Task: estimate the r²SCAN result for CuFeSe4 (#10).
Answer: computed band gap 0.00 eV